Computed values

At the r2SCAN with HSE06's shift level, amorphous Al53Si47 oxynitride with 13% N (remark: a learned potential made the glass) shows a calculated Tauc gap of 5.82 eV and an index of refraction at 633 nm of 1.660.

At the r2SCAN level, amorphous Fe58P22Co20 (remark: a learned potential made the glass) shows a mass density (ρ) of 7.318 g/cm3, an average coordination number of 12.3, an average bond length of 2.540 Å and an energy of formation from the elements of -0.149 eV per atom.

According to r2SCAN with HSE06's shift, amorphous In18Ge33Te49 (at.%) (remark: a learned potential made the glass; this method failed a lab check: Tauc gap, between like materials) has a calculated Tauc gap of 0.518 eV.

At the r2SCAN+rVV10 level, amorphous (ZrO2)0.389(TiO2)0.292(HfO2)0.238(La2O3)0.081 (remark: a learned potential made the glass) shows a mass density (ρ) of 6.029 g/cm3, a Young's modulus of 115 GPa, an average cation coordination number of 6.29, an average bond length of 2.140 Å and an energy of formation from the elements of -3.61 eV per atom.